Relaxed structures from a DFT study of interstitial Be at the threading mixed (a+c) dislocation in GaN (P63mc)

They can include metastable forms and reference structures, such as a clean host or a free molecule. Learned potentials proposed many of the starting structures, and made any amorphous part.

The defect in the dipole's cell (BeGa336N336, charge -2), relaxed in r2SCAN:
673
Lattice="19.2073 -19.3712 2.4399 18.9034 19.3712 -3.2153 0 0 10.3674" pbc="T T T"
N 13.807 12.102 -2.033
N 17.045 11.98 -1.766
N 23.375 11.986 -1.75
N 21.733 9.211 -1.745
N 20.228 11.976 -1.688
N 22.011 14.756 -1.565
Ga 28.05 7.44 -1.499
Ga 13.697 10.207 -1.538
N 15.833 14.829 -1.541
N 18.894 14.763 -1.532
Ga 15.304 7.309 -1.368
Ga 26.466 10.154 -1.352
N 20.7 17.542 -1.336
N 17.545 17.589 -1.276
Ga 24.923 7.416 -1.194
Ga 16.919 10.114 -1.212
Ga 15.467 12.958 -1.16
Ga 26.625 4.705 -1.14
Ga 18.556 7.351 -1.119
Ga 21.766 7.385 -1.072
Ga 20.139 10.127 -1.1
Ga 23.32 10.151 -1.148
Ga 24.969 12.91 -1.148
Ga 23.505 4.648 -0.956
Ga 18.644 12.897 -1.026
Ga 21.821 12.902 -1.027
Ga 20.33 4.616 -0.923
Ga 25.428 1.923 -0.751
Ga 28.59 2.064 -0.832
Ga 17.372 15.705 -0.791
Ga 20.473 15.676 -0.835
Ga 19.121 1.833 -0.653
Ga 22.277 1.87 -0.678
Ga 32.209 1.237 -0.555
Ga 19.158 18.467 -0.597
Ga 30.311 -0.558 -0.534
Ga 35.388 1.007 -0.518
N 7.089 4.629 -0.28
N 32.577 4.778 -0.342
Ga 12.853 0.544 -0.131
Ga 34.175 3.776 -0.068
N 10.368 4.571 -0.116
N 8.856 7.364 -0.099
Ga 9.898 0.845 0.042
N 10.517 10.136 0.001
Ga 3.602 0.924 0.104
Ga 6.758 0.916 0.067
N 12.131 7.305 0.208
Ga 16.772 -3.796 0.297
Ga 5.459 3.696 0.28
Ga 8.669 3.669 0.335
N 29.562 4.79 0.274
N 13.745 4.4 0.418
Ga 7.21 6.463 0.434
N 27.989 7.464 0.441
N 13.784 10.101 0.438
Ga 11.939 3.582 0.56
Ga 10.433 6.417 0.623
N 15.352 7.264 0.608
N 26.42 10.179 0.593
N 12.208 -4.778 0.732
Ga 31.194 4.066 0.741
Ga 15.392 -6.589 0.828
N 26.6 4.685 0.802
N 18.578 7.331 0.844
N 24.902 7.414 0.752
Ga 12.093 9.203 0.831
N 16.948 10.118 0.757
N 23.298 10.164 0.803
N 24.922 12.944 0.801
N 15.452 12.967 0.811
N 10.654 -7.445 0.898
N 17.124 4.504 0.922
Ga 29.613 6.592 0.896
N 21.768 7.376 0.882
N 20.14 10.134 0.858
N 18.629 12.92 0.936
N 21.79 12.929 0.928
N 20.355 4.585 1.037
N 23.515 4.628 0.995
Ga 13.682 6.296 1.023
Ga 13.847 -9.276 1.081
N 28.643 1.995 1.122
Ga 28.03 9.264 1.075
N 20.406 15.714 1.119
Be 31.989 -6.252 1.245
N 32.073 -4.582 1.201
Ga 13.846 -4.056 1.186
N 33.611 -1.622 1.234
N 25.459 1.891 1.206
Ga 15.303 9.148 1.229
Ga 13.805 11.941 1.153
N 17.256 15.737 1.163
N 7.573 -7.396 1.261
Ga 12.283 -6.588 1.343
N 9.249 -4.674 1.288
N 15.993 1.651 1.333
N 19.145 1.788 1.306
N 22.302 1.842 1.279
Ga 26.511 6.522 1.315
N 30.324 -0.567 1.395
N 35.402 1.052 1.439
N 32.251 1.307 1.385
Ga 28.202 3.821 1.394
Ga 16.96 6.397 1.416
Ga 18.529 9.198 1.449
Ga 24.895 9.241 1.361
N 19.105 18.505 1.355
Ga 10.702 -9.248 1.513
N 6.208 -4.615 1.535
N 24.177 -0.912 1.531
N 27.29 -0.806 1.473
Ga 23.376 6.478 1.521
Ga 21.734 9.221 1.487
Ga 16.984 11.979 1.463
Ga 20.198 11.972 1.542
Ga 23.371 11.985 1.485
N 11.212 -1.989 1.57
N 21.033 -0.955 1.603
Ga 15.573 3.529 1.562
Ga 20.194 6.451 1.557
N 29.177 -3.49 1.737
Ga 33.573 -3.517 1.65
N 8.087 -1.853 1.71
N 14.751 -1.364 1.69
N 17.872 -1.047 1.692
Ga 18.796 3.658 1.728
Ga 21.987 3.701 1.744
Ga 25.128 3.738 1.653
Ga 18.803 14.742 1.706
Ga 21.967 14.744 1.67
Ga 15.578 14.801 1.702
Ga 9.182 -6.51 1.801
N 22.941 -3.707 1.846
N 26.077 -3.671 1.79
N 4.944 -1.832 1.812
N 12.83 0.571 1.798
Ga 10.848 -3.825 1.863
Ga 35.234 -0.817 1.934
Ga 27.117 1.044 1.915
N 34.149 3.858 1.866
Ga 17.498 17.546 1.948
Ga 20.66 17.519 1.892
N 19.822 -3.744 1.969
Ga 32.133 -0.635 1.985
N 6.781 0.939 2.021
N 9.911 0.882 1.993
Ga 20.78 0.916 2.033
Ga 23.939 0.953 1.976
Ga 30.346 1.391 2.002
N 23.082 -14.728 2.14
N 21.589 -6.493 2.13
N 24.774 -6.474 2.062
N 28.04 -6.446 2.147
Ga 17.649 0.841 2.077
N 3.626 0.945 2.059
N 19.918 -14.718 2.227
N 24.823 -11.982 2.226
N 23.251 -9.238 2.209
N 26.469 -9.224 2.233
N 16.745 -3.879 2.232
Ga 7.802 -3.71 2.165
Ga 25.821 -1.798 2.226
Ga 28.959 -1.683 2.153
Ga 14.651 0.585 2.236
Ga 33.856 2.002 2.198
N 5.478 3.713 2.237
N 21.628 -11.986 2.265
N 20.079 -9.254 2.338
N 18.453 -6.541 2.346
Ga 4.694 -3.691 2.311
Ga 22.667 -1.84 2.297
N 8.697 3.697 2.298
N 16.792 -14.662 2.429
N 18.474 -11.974 2.445
Ga 19.521 -1.879 2.393
Ga 12.879 -1.391 2.403
Ga 9.725 -0.999 2.401
N 7.218 6.465 2.393
Ga 24.573 -4.597 2.535
Ga 27.789 -4.525 2.486
Ga 16.375 -2.033 2.513
Ga 6.557 -0.927 2.488
N 11.969 3.599 2.516
Ga 19.65 -18.439 2.611
N 16.931 -9.261 2.618
Ga 21.436 -4.628 2.621
Ga 3.401 -0.917 2.557
N 31.079 3.773 2.555
N 10.468 6.424 2.59
Ga 11.571 1.709 2.717
Ga 8.404 1.823 2.74
Ga 5.238 1.852 2.745
Ga 21.494 -15.679 2.762
Ga 23.227 -12.908 2.848
N 15.338 -11.941 2.773
Ga 23.215 -7.38 2.77
Ga 26.431 -7.339 2.769
N 15.332 -6.562 2.767
N 31.485 -6.585 2.776
Ga 18.36 -4.686 2.826
Ga 2.078 1.853 2.793
N 29.55 6.535 2.833
N 12.13 9.186 2.812
Ga 18.358 -15.665 2.893
Ga 21.69 -10.156 2.913
Ga 24.869 -10.129 2.857
Ga 20.071 -7.416 2.915
Ga 7.105 4.608 2.943
Ga 32.682 4.682 2.905
Ga 20.068 -12.917 2.957
Ga 28.079 -10.129 2.958
N 13.788 -9.245 3.021
Ga 29.716 -7.332 2.974
N 13.723 -3.776 3.004
N 13.746 6.298 3.003
N 27.979 9.236 3.016
Ga 18.548 -10.168 3.116
Ga 10.37 4.54 3.098
Ga 8.836 7.359 3.121
N 13.76 12.043 3.098
Ga 16.942 -12.891 3.204
N 12.209 -11.901 3.216
Ga 16.96 -7.445 3.225
Ga 31.566 -4.636 3.181
N 15.323 9.173 3.206
Ga 10.44 10.122 3.235
N 12.218 -6.53 3.283
Ga 15.309 -4.724 3.321
N 28.106 3.733 3.333
N 26.455 6.481 3.259
N 24.866 9.227 3.308
N 16.986 6.385 3.383
Ga 12.084 7.31 3.419
N 18.54 9.202 3.411
N 21.727 9.215 3.44
N 16.98 12.013 3.432
N 23.365 11.989 3.435
Ga 15.414 -10.15 3.458
N 10.644 -9.212 3.454
N 15.54 3.525 3.511
Ga 29.704 4.734 3.519
N 20.185 6.432 3.514
N 23.343 6.45 3.471
N 20.203 11.985 3.5
Ga 13.835 -12.811 3.62
N 33.308 -3.528 3.568
N 25.066 3.688 3.599
N 21.981 14.759 3.622
Ga 13.841 -7.451 3.676
N 9.12 -6.467 3.744
N 18.762 3.628 3.687
N 21.939 3.662 3.698
Ga 13.772 4.434 3.652
Ga 28.049 7.439 3.685
Ga 13.681 10.171 3.681
N 18.816 14.771 3.66
N 15.575 14.888 3.678
N 10.747 -3.739 3.797
Ga 15.303 7.303 3.825
Ga 26.464 10.154 3.833
N 20.688 17.541 3.846
Ga 12.271 -10.117 3.884
N 35.166 -0.811 3.877
N 32.131 -0.637 3.922
N 23.876 0.907 3.932
N 27.061 0.99 3.874
N 30.293 1.295 3.942
N 17.529 17.588 3.902
Ga 12.358 -4.731 3.98
N 17.601 0.797 4.027
N 20.725 0.869 3.986
Ga 26.626 4.702 4.044
Ga 24.922 7.416 3.99
Ga 16.904 10.13 3.971
Ga 23.317 10.152 4.037
Ga 24.963 12.91 4.037
Ga 15.353 12.978 4.034
Ga 10.72 -7.424 4.144
N 7.73 -3.658 4.11
N 28.912 -1.735 4.121
N 33.853 2.07 4.146
Ga 17.081 4.565 4.136
Ga 18.553 7.357 4.065
Ga 21.764 7.387 4.112
Ga 20.131 10.132 4.085
N 25.757 -1.841 4.185
N 14.613 0.554 4.169
Ga 23.507 4.646 4.228
Ga 18.607 12.902 4.165
Ga 21.807 12.904 4.159
N 4.631 -3.648 4.261
N 19.462 -1.935 4.347
N 22.605 -1.888 4.252
N 12.824 -1.321 4.337
Ga 20.33 4.617 4.261
Ga 20.43 15.676 4.346
N 6.497 -0.88 4.442
N 9.665 -0.948 4.359
Ga 25.436 1.913 4.433
Ga 28.598 2.054 4.354
Ga 17.249 15.708 4.362
Ga 7.597 -7.395 4.503
Ga 9.277 -4.697 4.533
N 24.498 -4.643 4.49
N 27.635 -4.61 4.451
N 16.369 -2.114 4.463
Ga 33.523 -1.788 4.462
N 3.346 -0.876 4.509
Ga 19.122 1.833 4.532
Ga 22.279 1.87 4.506
N 19.67 -18.409 4.566
N 21.363 -4.675 4.57
Ga 32.211 1.208 4.621
Ga 15.975 1.731 4.555
Ga 19.146 18.46 4.586
N 21.507 -15.66 4.714
N 23.163 -7.408 4.723
N 26.369 -7.386 4.729
Ga 27.293 -0.809 4.701
Ga 30.316 -0.592 4.651
Ga 35.366 0.975 4.66
N 11.508 1.792 4.674
N 2.029 1.891 4.746
N 5.194 1.89 4.698
N 8.364 1.869 4.696
N 18.359 -15.635 4.84
N 23.224 -12.901 4.802
N 24.849 -10.145 4.814
N 18.27 -4.748 4.769
Ga 6.193 -4.628 4.774
Ga 11.16 -2.073 4.805
Ga 21.018 -0.92 4.831
Ga 24.167 -0.887 4.76
N 32.58 4.776 4.841
N 20.053 -12.906 4.905
N 21.66 -10.163 4.863
N 28.064 -10.171 4.925
N 20.009 -7.442 4.862
N 30.745 -4.661 4.915
Ga 29.151 -3.558 4.944
Ga 8.054 -1.883 4.938
Ga 14.726 -1.278 4.929
Ga 17.857 -0.986 4.915
N 7.088 4.631 4.904
N 29.594 -7.439 4.952
Ga 26.061 -3.647 5.02
Ga 4.91 -1.852 5.042
N 16.909 -12.87 5.145
N 18.503 -10.172 5.06
Ga 22.926 -3.679 5.078
Ga 12.852 0.545 5.053
Ga 34.173 3.766 5.114
N 10.369 4.577 5.069
N 8.854 7.373 5.086
N 16.882 -7.479 5.167
Ga 19.814 -3.707 5.205
Ga 9.898 0.847 5.227
N 10.504 10.158 5.188
Ga 18.131 -17.492 5.33
Ga 24.755 -6.446 5.282
Ga 27.961 -6.41 5.334
N 15.182 -4.818 5.257
Ga 3.599 0.924 5.289
Ga 6.758 0.917 5.252
Ga 23.117 -14.752 5.37
N 15.354 -10.167 5.398
Ga 23.259 -9.224 5.44
Ga 21.591 -6.467 5.361
N 12.131 7.327 5.394
Ga 19.967 -14.753 5.463
Ga 21.66 -11.994 5.499
Ga 24.833 -11.984 5.453
Ga 26.452 -9.21 5.459
Ga 16.769 -3.796 5.481
Ga 5.458 3.697 5.464
Ga 8.67 3.672 5.52
N 29.563 4.79 5.456
N 13.77 -12.844 5.559
Ga 20.108 -9.245 5.575
N 13.762 -7.488 5.615
Ga 18.477 -6.513 5.586
N 13.745 4.412 5.604
Ga 7.211 6.467 5.62
N 27.989 7.464 5.624
Ga 16.864 -14.714 5.669
Ga 18.526 -11.993 5.684
Ga 31.158 -6.506 5.68
Ga 11.94 3.589 5.746
N 13.718 10.239 5.652
N 12.206 -10.145 5.823
Ga 10.434 6.428 5.808
N 15.333 7.306 5.795
N 26.419 10.178 5.776
Ga 16.98 -9.272 5.86
N 12.205 -4.779 5.917
Ga 31.197 4.067 5.922
N 24.9 7.415 5.936
N 16.932 10.137 5.934
Ga 15.405 -11.977 6.014
Ga 15.391 -6.59 6.012
N 26.598 4.686 5.985
N 18.571 7.34 6.026
Ga 12.072 9.238 6.032
N 20.132 10.137 6.042
N 23.295 10.164 5.986
N 24.919 12.943 5.985
N 15.393 13.014 6.001
N 10.651 -7.446 6.082
N 17.118 4.518 6.106
Ga 29.614 6.593 6.079
N 21.765 7.378 6.066
N 18.606 12.926 6.123
N 21.783 12.929 6.112
N 20.352 4.589 6.22
N 23.514 4.629 6.178
Ga 13.677 6.312 6.21
Ga 13.846 -9.277 6.265
N 28.645 1.999 6.307
Ga 28.029 9.264 6.259
Ga 13.608 12.185 6.335
N 20.412 15.717 6.297
N 17.277 15.762 6.313
N 7.569 -7.395 6.445
Ga 13.843 -4.058 6.37
N 33.596 -1.63 6.427
N 25.461 1.89 6.388
Ga 15.265 9.215 6.411
Ga 12.278 -11.943 6.46
Ga 12.281 -6.589 6.528
N 9.244 -4.674 6.472
N 15.993 1.655 6.517
N 19.144 1.793 6.489
N 22.302 1.844 6.462
Ga 26.51 6.523 6.499
Ga 24.893 9.242 6.545
N 19.117 18.51 6.539
N 27.295 -0.815 6.645
N 30.324 -0.558 6.582
N 35.397 1.059 6.615
N 32.247 1.326 6.56
Ga 28.202 3.825 6.576
Ga 16.948 6.417 6.598
Ga 18.516 9.207 6.632
Ga 16.943 11.99 6.636
Ga 10.7 -9.249 6.697
N 6.197 -4.614 6.72
N 24.179 -0.91 6.714
Ga 15.572 3.535 6.745
Ga 20.189 6.456 6.74
Ga 23.374 6.479 6.704
Ga 21.729 9.224 6.67
Ga 20.185 11.975 6.724
Ga 23.367 11.985 6.668
N 11.211 -1.989 6.753
N 21.034 -0.954 6.786
Ga 25.128 3.738 6.835
Ga 30.999 -4.2 6.918
N 29.175 -3.483 6.905
N 8.084 -1.853 6.893
N 14.752 -1.362 6.874
N 17.873 -1.045 6.876
Ga 18.793 3.664 6.911
Ga 21.985 3.703 6.927
Ga 21.969 14.744 6.851
Ga 15.657 14.818 6.891
Ga 18.81 14.752 6.878
Ga 9.179 -6.511 6.985
Ga 10.845 -3.825 7.047
N 22.946 -3.704 7.031
N 26.096 -3.66 6.979
Ga 33.258 -3.461 7.02
N 4.937 -1.833 6.996
N 12.829 0.572 6.982
N 34.149 3.861 7.049
Ga 35.224 -0.814 7.09
Ga 27.118 1.045 7.092
Ga 20.667 17.52 7.075
Ga 17.516 17.555 7.13
N 24.762 -6.468 7.24
N 19.823 -3.743 7.154
Ga 32.136 -0.608 7.158
N 3.623 0.944 7.242
N 6.78 0.939 7.205
N 9.91 0.882 7.177
Ga 20.779 0.918 7.216
Ga 23.939 0.955 7.16
Ga 30.35 1.416 7.189
N 18.079 -17.452 7.28
N 23.081 -14.729 7.324
N 21.585 -6.491 7.312
N 27.982 -6.413 7.291
Ga 7.796 -3.71 7.349
Ga 17.648 0.844 7.261
N 19.913 -14.722 7.411
N 21.627 -11.987 7.449
N 24.822 -11.981 7.41
N 23.248 -9.237 7.394
N 26.465 -9.218 7.421
N 16.746 -3.878 7.416
Ga 25.819 -1.789 7.417
Ga 28.952 -1.633 7.351
Ga 14.651 0.588 7.42
Ga 33.857 2.007 7.382
N 5.478 3.714 7.421
N 20.078 -9.254 7.522
N 18.452 -6.54 7.529
Ga 4.677 -3.691 7.494
Ga 22.668 -1.837 7.482
N 8.698 3.698 7.481
N 16.789 -14.667 7.612
N 18.473 -11.976 7.629
Ga 19.522 -1.878 7.577
Ga 12.879 -1.39 7.586
Ga 9.723 -0.999 7.584
N 7.223 6.47 7.578
N 31.227 -6.26 7.673
Ga 24.579 -4.593 7.719
Ga 27.766 -4.527 7.713
Ga 16.376 -2.032 7.697
Ga 3.394 -0.919 7.739
Ga 6.553 -0.927 7.671
N 11.97 3.6 7.7
N 31.078 3.776 7.735
Ga 19.643 -18.444 7.796
N 16.931 -9.261 7.801
Ga 21.439 -4.626 7.806
N 10.471 6.43 7.773
Ga 21.492 -15.681 7.946
Ga 11.571 1.71 7.9
Ga 8.403 1.824 7.923
Ga 5.236 1.852 7.928
Ga 23.226 -12.908 8.033
N 15.339 -11.942 7.956
Ga 24.866 -10.128 8.044
Ga 23.209 -7.377 7.955
Ga 26.411 -7.331 7.962
N 15.332 -6.562 7.95
Ga 18.361 -4.686 8.009
Ga 2.076 1.852 7.976
N 29.551 6.537 8.016
N 12.134 9.208 8.002
Ga 18.352 -15.674 8.075
Ga 20.066 -12.92 8.14
Ga 21.689 -10.157 8.097
Ga 20.069 -7.416 8.099
Ga 7.107 4.612 8.127
Ga 32.682 4.684 8.089
Ga 28.076 -10.117 8.164
N 13.788 -9.245 8.204
Ga 29.638 -7.263 8.199
N 13.723 -3.777 8.187
N 13.745 6.305 8.188
N 27.981 9.237 8.199
Ga 18.547 -10.169 8.299
Ga 10.371 4.545 8.281
Ga 8.844 7.375 8.303
Ga 16.941 -12.895 8.388
N 12.21 -11.902 8.4
Ga 16.96 -7.445 8.408
N 26.456 6.484 8.442
N 15.336 9.178 8.377
Ga 10.469 10.236 8.387
N 12.218 -6.53 8.466
Ga 15.31 -4.724 8.504
N 28.106 3.741 8.514
N 24.869 9.226 8.491
Ga 15.414 -10.15 8.642
N 10.644 -9.213 8.638
N 16.988 6.386 8.563
Ga 12.083 7.33 8.6
N 18.552 9.191 8.593
N 15.539 3.527 8.693
Ga 29.705 4.737 8.703
N 20.188 6.429 8.696
N 23.344 6.45 8.654
Ga 13.837 -12.812 8.804
N 25.063 3.694 8.781
Ga 13.77 4.437 8.833
Ga 13.841 -7.452 8.86
N 9.119 -6.467 8.928
N 18.761 3.628 8.87
N 21.939 3.662 8.881
N 10.747 -3.74 8.981
N 33.357 -3.443 9.007
N 35.217 -0.76 9.043
N 27.048 1.012 9.049
Ga 12.271 -10.117 9.067
N 32.139 -0.598 9.099
N 23.873 0.909 9.115
N 30.296 1.327 9.13
Ga 12.359 -4.731 9.163
N 17.601 0.797 9.211
N 20.724 0.869 9.169
Ga 10.72 -7.425 9.327
N 7.731 -3.659 9.293
N 28.873 -1.647 9.289
N 33.859 2.081 9.333
Ga 17.08 4.565 9.317
N 4.633 -3.649 9.443
N 22.605 -1.887 9.435
N 25.757 -1.833 9.371
N 14.613 0.554 9.353
N 19.463 -1.935 9.531
N 12.825 -1.322 9.52
N 9.665 -0.949 9.542
N 16.37 -2.114 9.646
N 6.498 -0.881 9.625
Ga 7.596 -7.395 9.687
Ga 9.277 -4.697 9.716
N 24.525 -4.633 9.672
N 27.729 -4.569 9.66
Ga 33.604 -1.638 9.666
N 3.351 -0.875 9.692
Ga 15.974 1.732 9.738
N 19.666 -18.413 9.75
N 21.372 -4.672 9.754
Ga 31.611 -3.976 9.827
N 21.507 -15.661 9.898
N 23.164 -7.402 9.908
N 26.37 -7.357 9.922
Ga 24.164 -0.886 9.947
Ga 27.271 -0.773 9.897
N 11.508 1.789 9.857
N 2.034 1.894 9.928
N 5.195 1.89 9.882
N 8.364 1.867 9.879
N 18.359 -15.634 10.022
N 23.227 -12.899 9.986
N 21.662 -10.161 10.047
N 24.854 -10.137 9.999
N 20.01 -7.441 10.045
N 18.273 -4.748 9.952
Ga 6.194 -4.628 9.957
Ga 11.161 -2.073 9.988
Ga 21.018 -0.92 10.015
N 20.054 -12.905 10.088
N 28.077 -10.156 10.12
N 29.575 -7.375 10.088
Ga 8.055 -1.883 10.121
Ga 14.727 -1.278 10.112
Ga 17.858 -0.985 10.099
N 18.505 -10.171 10.243
Ga 26.101 -3.642 10.21
Ga 29.228 -3.447 10.185
Ga 4.913 -1.852 10.225
N 16.91 -12.869 10.328
Ga 22.94 -3.678 10.261
N 16.883 -7.479 10.35
N 15.185 -4.818 10.441
Ga 19.819 -3.707 10.388
Ga 18.128 -17.491 10.509
Ga 21.592 -6.466 10.545
Ga 24.759 -6.439 10.469
Ga 28.019 -6.41 10.538
Ga 19.967 -14.752 10.646
Ga 23.118 -14.75 10.553
Ga 24.838 -11.979 10.636
N 15.355 -10.167 10.582
Ga 23.263 -9.22 10.622
Ga 26.466 -9.191 10.636
N 13.77 -12.844 10.743
Ga 21.661 -11.992 10.682
Ga 20.11 -9.243 10.758
N 13.763 -7.488 10.799
Ga 18.477 -6.512 10.77
Ga 16.864 -14.713 10.852
Ga 18.527 -11.992 10.867
N 12.208 -10.144 11.006
Ga 16.981 -9.271 11.043
Ga 15.406 -11.977 11.198
Ga 12.279 -11.941 11.643
N 18.093 -17.437 12.462
